Computed values

Calculations on BaO3 (Aea2) (at 7.5 GPa) with PBE0+SOC yield a computed smallest direct gap of 5.794 eV.
With HSE06+D3, we obtain for BaAs2O4 (R-3m, no. 166) a computed smallest direct gap of 3.897 eV.
Calculations on Cd3In3P3Se2S (Cm) with DD-r2SCANH yield a computed smallest direct gap of 1.677 eV.
With HSE06 hybrid DFT, we obtain for AgIn2PS2 (I-4m2, no. 119) (in the AgIn2AsS2 lattice) a computed smallest direct gap of 1.115 eV.